Computed values

Cs2Au2I5Br (space group Fmm2); DFT (r2SCAN); energy of mixing from CsAuBr3 and CsAuI3 in the I4/mmm structure: 1.464 meV/atom